At the r2SCAN level, an O atom (bonded to 2 Ga and 2 Zn; 1.85 Å from the defect) at an O vacancy holding one H (charge -1; as H on metal; the missing O was bonded to 3 Ga; nearest metals Ga at 1.5 Å, Ga at 1.9 Å, Ga at 2.0 Å, Zn at 2.5 Å and Zn at 3.4 Å) in amorphous ternary oxide containing gallium and zinc in a mole ratio of 1 to 2 (remark: such values missed their lab check; a learned potential made the glass; it may ionize in a larger cell; metals trap two of the electrons, and in HSE06 such forms are almost never as stable as charge +1) shows a ¹⁷O quadrupole coupling constant (C_Q) of 2.67 MHz and an asymmetry parameter η of the electric field gradient tensor of 0.88.
According to r2SCAN, an O atom (bonded to 1 In, 1 Ga and 1 Zn at 1.84 to 2.33 Å) in amorphous In-Ga-Zn oxide (In:Ga:Zn = 5:1:3) (defect-free, quenched sample 5) (remark: such values missed their lab check; a learned potential made the glass) has a ¹⁷O quadrupole coupling constant (C_Q) of 3.88 MHz and an asymmetry parameter η of the electric field gradient tensor of 0.28.
At the r2SCAN level, an O atom (bonded to 2 Ga and 1 Zn; 3.08 Å from the defect) at an O vacancy (charge +2; the missing O was bonded to 1 In and 2 Ga; nearest metals Ga at 2.6 Å, In at 2.6 Å, Ga at 2.8 Å, Ga at 3.0 Å and Ga at 3.2 Å) in amorphous In-Ga-Zn oxide (In:Ga:Zn = 1:4:1) (remark: such values missed their lab check; a learned potential made the glass) shows a ¹⁷O quadrupole coupling constant (C_Q) of 4.61 MHz and an asymmetry parameter η of the electric field gradient tensor of 0.41.
According to r2SCAN, an O atom (bonded to 3 In and 1 Zn at 2.11 to 2.26 Å) in amorphous ternary oxide containing indium and zinc in a mole ratio of 1 to 1 (quenched, defect-free, sample ID 7) (remark: such values missed their lab check; a learned potential made the glass) has a ¹⁷O quadrupole coupling constant (C_Q) of 2.71 MHz and an asymmetry parameter η of the electric field gradient tensor of 0.76.
At the LAK on r2SCAN geometries level, an O atom (bonded to 2 In and 1 Zn; 3.71 Å from the defect) at an O vacancy (charge +2; the missing O was bonded to 2 In and 1 Zn; nearest metals Zn at 2.3 Å, In at 2.3 Å, In at 2.8 Å, In at 3.1 Å and In at 3.2 Å) in amorphous indium gallium zinc oxide with an atomic ratio of In:Ga:Zn = 2:1:3 (remark: such values missed their lab check; a learned potential made the glass) shows a ¹⁷O quadrupole coupling constant (C_Q) of 3.55 MHz.
At the LAK on r2SCAN geometries level, an O atom (bonded to 2 Ga and 1 Zn; 3.98 Å from the defect) at an O vacancy (charge 0; the missing O was bonded to 3 Ga; nearest metals Ga at 1.5 Å, Ga at 1.7 Å, Ga at 2.4 Å, Ga at 3.1 Å and Ga at 3.4 Å) in amorphous Ga-Zn oxide (Ga:Zn = 5:1) (remark: such values missed their lab check; a learned potential made the glass; the sign means little, as η is near 1) shows a ¹⁷O quadrupole coupling constant (C_Q) of -4.93 MHz.
According to LAK on r2SCAN geometries, an O atom (bonded to 2 In and 2 Zn; 3.04 Å from the defect) at an O vacancy with one H 2.9 Å away (charge -1; as H on metal; the missing O was bonded to 1 In and 3 Zn; the metals nearest to the vacant site are Zn at 1.5 Å, Zn at 1.6 Å, Zn at 1.9 Å, In at 2.7 Å and In at 2.9 Å) in amorphous In-Zn oxide (In:Zn = 1:2) (remark: such values missed their lab check; a learned potential made the glass; metals trap two of the electrons, and in HSE06 such forms are almost never as stable as charge +1) has a ¹⁷O quadrupole coupling constant (C_Q) of -3.68 MHz.
According to HSE06 on r2SCAN geometries, an O atom (bonded to 2 In, 1 Ga and 1 Zn; 3.25 Å from the defect) at interstitial H (charge -1; as a hydroxyl; nearest metals Ga at 2.3 Å, Ga at 2.6 Å, Zn at 2.6 Å, Ga at 2.7 Å and In at 2.9 Å) in amorphous indium gallium zinc oxide with an atomic ratio of In:Ga:Zn = 3:2:1 (remark: such values missed their lab check; a learned potential made the glass; it may ionize in a larger cell; metals trap two of the electrons, and in HSE06 such forms are almost never as stable as charge +1) has a ¹⁷O quadrupole coupling constant (C_Q) of 3.88 MHz.
According to HSE06 on r2SCAN geometries, an O atom (bonded to 2 In and 1 Zn; to 2 In and 2 Zn without the defect; 2.82 Å from the defect) at an O vacancy (charge +2; the missing O was bonded to 1 In and 2 Zn; nearest metals In at 2.2 Å, Zn at 2.7 Å, Zn at 2.8 Å, Zn at 2.8 Å and Zn at 3.0 Å) in amorphous In-Ga-Zn oxide (In:Ga:Zn = 5:1:6) (remark: such values missed their lab check; a learned potential made the glass; includes a lasting rearrangement of the glass; the sign means little, as η is near 1) has a ¹⁷O quadrupole coupling constant (C_Q) of -4.42 MHz.
According to r2SCAN, an O atom (neighbours In at 2.06 Å (which has 5 O), Zn at 2.07 Å (4 O), In at 2.22 Å (6 O), In at 2.26 Å (5 O); 2.63 Å from the defect) at interstitial H (charge -1; as H on metal; nearest metals In at 1.8 Å, In at 2.3 Å, In at 2.5 Å, In at 3.1 Å and In at 3.1 Å) in amorphous In-Zn oxide (In:Zn = 5:1) (remark: such values missed their lab check; a learned potential made the glass; usually not the lowest form at this charge; includes a lasting rearrangement of the glass) has a ¹⁷O quadrupole coupling constant (C_Q) of -1.61 MHz and an asymmetry parameter η of the electric field gradient tensor of 0.74.
At the LAK on r2SCAN geometries level, an O atom (bonded to 3 In and 1 Ga; 2.57 Å from the defect) at interstitial H (charge +1; as a hydroxyl; nearest metals In at 2.4 Å, In at 2.4 Å, In at 3.0 Å, Ga at 3.1 Å and Ga at 3.1 Å) in amorphous ternary oxide containing indium and gallium in a mole ratio of 2 to 1 (remark: such values missed their lab check; a learned potential made the glass) shows a ¹⁷O quadrupole coupling constant (C_Q) of -1.42 MHz.
According to r2SCAN, an O atom (bonded to 2 In and 2 Ga; 2.54 Å from the defect) at interstitial H (charge +1; as a hydroxyl; nearest metals Ga at 2.3 Å, Ga at 2.5 Å, In at 2.8 Å, Ga at 2.8 Å and In at 3.3 Å) in amorphous In-Ga oxide (In:Ga = 1:5) (remark: such values missed their lab check; a learned potential made the glass; includes a lasting rearrangement of the glass) has a ¹⁷O quadrupole coupling constant (C_Q) of 3.41 MHz and an asymmetry parameter η of the electric field gradient tensor of 0.24.
According to HSE06 on r2SCAN geometries, an O atom (bonded to 2 In and 2 Ga; 3.41 Å from the defect) at interstitial H (charge +1; as a hydroxyl; nearest metals Ga at 2.5 Å, In at 2.6 Å, Ga at 2.6 Å, In at 2.7 Å and In at 2.9 Å) in amorphous In-Ga oxide (In:Ga = 1:2) (remark: such values missed their lab check; a learned potential made the glass) has a ¹⁷O quadrupole coupling constant (C_Q) of 1.28 MHz.
According to LAK on r2SCAN geometries, an O atom (bonded to 1 Ga and 3 Zn; 3.19 Å from the defect) at an O vacancy (charge 0; the missing O was bonded to 1 Ga and 3 Zn; nearest metals Zn at 1.4 Å, Zn at 1.8 Å, Zn at 1.9 Å, Ga at 3.0 Å and Zn at 3.4 Å) in amorphous ternary oxide containing gallium and zinc in a mole ratio of 1 to 5 (remark: such values missed their lab check; a learned potential made the glass; includes a lasting rearrangement of the glass) has a ¹⁷O quadrupole coupling constant (C_Q) of 1.97 MHz.
According to HSE06 on r2SCAN geometries, an O atom (bonded to 1 In, 1 Ga and 1 Zn at 1.84 to 2.14 Å) in amorphous indium gallium zinc oxide with an atomic ratio of In:Ga:Zn = 2:1:2 (quenched, defect-free, sample ID 7) (remark: such values missed their lab check; a learned potential made the glass) has a ¹⁷O quadrupole coupling constant (C_Q) of 4.46 MHz.
According to LAK on r2SCAN geometries, an O atom (bonded to 3 Ga; to 4 Ga without the defect; 2.35 Å from the defect) at interstitial H (charge -1; as H on metal; nearest metals Ga at 1.5 Å, Ga at 2.2 Å, Ga at 2.7 Å, Ga at 2.8 Å and Ga at 2.9 Å) in glassy Ga2O3 (remark: such values missed their lab check; a learned potential made the glass; usually not the lowest form at this charge) has a ¹⁷O quadrupole coupling constant (C_Q) of 3.38 MHz.
According to HSE06 on r2SCAN geometries, an O atom (bonded to 4 In; 3.95 Å from the defect) at interstitial H (charge +1; as a hydroxyl; nearest metals In at 2.6 Å, Zn at 2.6 Å, In at 2.7 Å, In at 2.7 Å and In at 3.0 Å) in amorphous ternary oxide containing indium and zinc in a mole ratio of 2 to 1 (remark: such values missed their lab check; a learned potential made the glass; includes a lasting rearrangement of the glass) has a ¹⁷O quadrupole coupling constant (C_Q) of 2.85 MHz.
According to LAK on r2SCAN geometries, an O atom (bonded to 4 In; to 3 In without the defect; 2.77 Å from the defect) at an O vacancy holding one H (charge -1; as H on metal; the missing O was bonded to 4 In; nearest metals In at 1.9 Å, In at 1.9 Å, In at 2.2 Å, In at 2.7 Å and In at 3.9 Å) in amorphous indium gallium zinc oxide with an atomic ratio of In:Ga:Zn = 4:1:1 (remark: such values missed their lab check; a learned potential made the glass; it may ionize in a larger cell; metals trap two of the electrons, and in HSE06 such forms are almost never as stable as charge +1) has a ¹⁷O quadrupole coupling constant (C_Q) of 2.76 MHz.
At the r2SCAN level, an O atom (bonded to 2 In and 1 Ga; 2.95 Å from the defect) at interstitial H (charge +1; as a hydroxyl; nearest metals Zn at 2.4 Å, Zn at 2.4 Å, In at 2.7 Å, In at 2.9 Å and Ga at 3.0 Å) in amorphous indium gallium zinc oxide with an atomic ratio of In:Ga:Zn = 3:1:1 (remark: such values missed their lab check; a learned potential made the glass) shows a ¹⁷O quadrupole coupling constant (C_Q) of 3.57 MHz and an asymmetry parameter η of the electric field gradient tensor of 0.24.
At the LAK on r2SCAN geometries level, an O atom (bonded to 1 Ga and 2 Zn; 3.99 Å from the defect) at an O vacancy (charge 0; the missing O was bonded to 1 In, 1 Ga and 1 Zn; nearest metals Ga at 1.6 Å, Zn at 1.8 Å, In at 2.5 Å, Zn at 3.2 Å and Ga at 3.3 Å) in amorphous indium gallium zinc oxide with an atomic ratio of In:Ga:Zn = 1:2:1 (remark: such values missed their lab check; a learned potential made the glass) shows a ¹⁷O quadrupole coupling constant (C_Q) of 4.84 MHz.
At the r2SCAN level, an O atom (bonded to 3 In at 2.07 to 2.16 Å) in glassy In2O3 (quenched, defect-free, sample ID 7) (remark: such values missed their lab check; a learned potential made the glass) shows a ¹⁷O quadrupole coupling constant (C_Q) of 5.07 MHz and an asymmetry parameter η of the electric field gradient tensor of 0.23.
At the r2SCAN level, an O atom (bonded to 1 In and 2 Ga at 1.88 to 2.27 Å) in amorphous In-Ga oxide (In:Ga = 1:1) (defect-free, quenched sample 7) (remark: such values missed their lab check; a learned potential made the glass) shows a ¹⁷O quadrupole coupling constant (C_Q) of 6.70 MHz and an asymmetry parameter η of the electric field gradient tensor of 0.09.
At the r2SCAN level, an O atom (bonded to 1 In and 3 Zn; 3.11 Å from the defect) at interstitial H (charge -1; as H on metal; nearest metals Zn at 1.7 Å, Zn at 1.7 Å, Ga at 2.9 Å, Zn at 3.1 Å and Ga at 3.4 Å) in amorphous indium gallium zinc oxide with an atomic ratio of In:Ga:Zn = 1:3:6 (remark: such values missed their lab check; a learned potential made the glass; usually not the lowest form at this charge; the sign means little, as η is near 1) shows a ¹⁷O quadrupole coupling constant (C_Q) of 1.92 MHz and an asymmetry parameter η of the electric field gradient tensor of 0.98.
At the HSE06 on r2SCAN geometries level, an O atom (bonded to 2 In and 1 Ga; 2.85 Å from the defect) at an O vacancy holding one H (charge +1; as H on metal; the missing O was bonded to 3 In and 1 Ga; nearest metals Ga at 1.9 Å, In at 2.3 Å, In at 2.5 Å, In at 2.8 Å and In at 3.5 Å) in amorphous indium gallium zinc oxide with an atomic ratio of In:Ga:Zn = 10:1:1 (remark: such values missed their lab check; a learned potential made the glass) shows a ¹⁷O quadrupole coupling constant (C_Q) of 5.32 MHz.